First-principles data

cubic ZrCoNiIn [No. 216] was studied in BEEF-vdW (remark: doubtful), where its average volume per atom equals 15.9 Å3/atom. Ga substituting for Au (14-fold site) in rhombohedral Mg4Au3Cu [No. 166] (1 out of 12) was studied in r²SCAN+SOC (remark: doubtful: it includes the strain energy of another functional's geometry), where its energy of substitution equals 0.99 eV. tetragonal magnesium silicide(100) [No. 129] (10.3 Å slab) was studied in r²SCAN, where its electronic density of states near the Fermi level (within about 0.2 eV) equals 0.284 states/eV per atom. Within HSE06, tetragonal RuNbO4(110) [No. 109] (9.6 Å slab) is found to have a maximum atom-resolved spin moment of 0.693 Bohr magnetons. monoclinic In5Sn2 [No. 12] was studied in PET-OMAD-S (machine-learned potential), where its softest optical mode frequency at q = 0 (negative if unstable) equals 39.23 cm^-1. Within r²SCAN+D3(BJ)-ATM, Sb substituting for Se (site 3 of 4) in AsSe2 [C2/m] (1 in 24) is found to have an energy of substitution of 0.59 eV. monoclinic Ag2SeS3Ta2O14 [No. 6] was studied in HSE06+D3, where its theoretical electronic band gap equals 3.76 eV. Within r²SCAN, Sn substituting for Sb in InAlPSb [Cc] (1 in 8) (remark: doubtful: the moment doesn't fit the electron count, so bands are partly filled on this k-mesh) is found to have a total spin magnetic moment of the cell of 0.833 Bohr magnetons and a maximum atom-resolved spin moment of 0.137 Bohr magnetons. Within PBEsol, monoclinic TlCu3Se2(100) [No. 12] (13.8 Å slab) is found to have an E_vac − E_VBM of 3.91 eV. monoclinic Al5As2Sb3 [No. 8] was studied in PBEsol (remark: without LO-TO splitting), where its maximum zone-center phonon frequency (no LO-TO splitting) equals 342 cm^-1. orthorhombic CaMnOS(100) [No. 36] (9.4 Å slab) was studied in LDA (remark: not the ground state), where its net magnetic moment μ equals 1.25 μB/atom. Within TASK, trigonal In2GaPSb2(11-20) [No. 156] (4.4 Å slab) is found to have an E_vac − E_VBM of 5.17 eV. rhombohedral Sr2P(11-20) [No. 166] (8.8 Å slab) was studied in r²SCAN, where its E_vac − E_VBM equals 2.45 eV. Within vdW-DF3-opt2, tetragonal BaRh4Sn6(001) [No. 121] (9.6 Å slab) is found to have an electronic density of states near the Fermi level (within about 0.2 eV) of 0.580 states/eV per atom. Within PBEsol, tetragonal Ta6CrRu(100) [No. 139] (8.9 Å slab) is found to have an electron work function of 4.67 eV. orthorhombic TiVO4(110) [No. 51] (5.3 Å slab) was studied in HISS, where its net magnetic moment μ equals 0.17 μB/atom.